gas-phase ligand exchange via proton transfer TiI4 + CH3CH(CH3)OH → Ti(CH3CH(CH3)O)I3 + HI
functional: ωB97X-D3(BJ)
Ti–I interatomic distance for the bond that reacts in the first reactant: 2.49 Å
Mayer bond order (MBO) of the reactive Ti–I bond in the first reactant: 1.33
net charge on the Ti atom in reactant 1 by Hirshfeld partitioning: 0.17 e
reacting H-O bond distance in reactant 2: 0.96 Å
Mayer bond order (MBO) of the reactive H–O bond in the second reactant: 0.98

vapor-phase ligand metathesis of TiCl<sub>4</sub> with AlI<sub>3</sub> giving TiCl<sub>3</sub>I and AlClI<sub>2</sub>
functional: ωB97X-D3(BJ)
d(Ti–I) of the new bond in the first product: 2.50 Å
Mayer bond order between the newly bonded Ti and I atoms in the first product: 1.30
charge on Ti in the first product from Hirshfeld population analysis: 0.36 e

TiI4 + Si2H6 → TiHI3 + SiH3SiH2I ligand-exchange transition state in the gas phase, singlet-state reaction
functional: ωB97X-D3(BJ)
bond-breaking Ti···I distance: 2.77 Å
MBO of the breaking Ti–I bond: 0.70
bond-breaking Si···H distance: 1.66 Å
MBO of the breaking Si–H bond: 0.45
r(Ti–H) for the bond being formed: 1.77 Å
Mayer bond index for the forming Ti-H bond: 0.44